DFT (LDA) predicts that Cd2Hg3S2Te3 (R3m) (remark: without LO-TO splitting) has a top zone-centre optical mode of 284 cm^-1.
DFT (LDA) gives full-Heusler TiFe2Ge (Fm-3m) (remark: without LO-TO splitting) a top zone-centre optical mode of 309 cm^-1.
DFT-r2SCAN gives Lu2Zn2AsSbO2 (P4mm) (remark: without LO-TO splitting) a top zone-centre optical mode of 507 cm^-1.
DFT-r2SCAN gives Sc2Ni2Te (P-6m2) (remark: without LO-TO splitting) a top zone-centre optical mode of 258 cm^-1.
DFT-HSE06 predicts that VO2(R) (remark: without LO-TO splitting) has a top zone-centre optical mode of 817 cm^-1. Experimentally, VO2 (low-temperature phase, P21/c) has a highest zone-centre phonon of 710 cm⁻¹ (infrared-active, E perpendicular to a_m, infrared spectroscopy).
DFT-PBEsol gives CsCu2BiCl6 (R-3) (at 0.5 GPa) (remark: without LO-TO splitting) a top zone-centre optical mode of 281 cm^-1.
MACE-MPA-0+D3(BJ) (machine-learned potential) gives ScYAl2N4 (P2/m) (remark: without LO-TO splitting) a top zone-centre optical mode of 696 cm^-1.
DFT-r2SCAN predicts that Ta3Cu2 (I4/mmm) (remark: without LO-TO splitting) has a top zone-centre optical mode of 203 cm^-1.